Simulation summary

At the DFT (LDA) level, Pb2ZrHfO6 (space group P4mm) (remark: doubtful: it includes the strain energy of another functional's geometry) shows an energy of formation of -2.92 eV/atom.
According to PBE+U, Rb3B2V3O12 (space group P31m) has an energy of formation of -2.46 eV/atom.
At the DFT-PBE level, YSc2In2N5 (space group Immm) (remark: doubtful: it includes the strain energy of another functional's geometry) shows an energy of formation of -0.92 eV/atom.
According to rev-vdW-DF2, NbW2VSi5 (space group Cm) has an energy of formation of -0.19 eV/atom.
According to PBE+U, Sr3CoTa2O9 (space group C2) has an energy of formation of -3.19 eV/atom.
At the PW91 level, NbTaCSi (space group P4/mmm) (remark: doubtful: it includes the strain energy of another functional's geometry) shows an energy of formation of 0.03 eV/atom.
At the DFT (LDA) level, Rb2MoO4 (space group Fd-3m) shows an energy of formation of -2.31 eV/atom. When Rb2MoO4 (C2/m) is measured, the formation enthalpy is -1493.7 kJ/mol.
At the DFT-PBEsol level, HfWCN (space group P3m1) shows an energy of formation of -0.74 eV/atom.
At the SevenNet-0+D3(BJ) (machine-learned potential) level, MgCdZnTe3 (space group P3m1) shows an energy of formation of -0.52 eV/atom.
According to DFT-PBEsol, Na2OsO4 (space group P-62m) (remark: doubtful: it includes the strain energy of another functional's geometry) has an energy of formation of -1.40 eV/atom.
At the SCAN level, SrAu2As2 (space group P4/nmm) (remark: doubtful: it includes the strain energy of another functional's geometry) shows an energy of formation of -0.66 eV/atom.
According to PBE+U, GdNiHg2Ga2 (space group Cmcm) has an energy of formation of -0.22 eV/atom.